DFT-HSE06 gives a Co_C center in cubic diamond (carbon) (charge 0, spin 1/2, about C2v symmetry, nucleus: C with 4 C at 1.54 to 1.55 Å, 2.99 Å from the atom with the most spin, mean of 4 alike) a smallest-magnitude principal value of the ¹³C hyperfine tensor of 3.62 MHz, an A(¹³C) principal value (second largest in magnitude) of 4.25 MHz, a largest-magnitude principal component of the carbon-13 HFC tensor of 6.40 MHz and a part of the ¹³C hyperfine constant a_iso due to core-electron spin polarization of -0.37 MHz.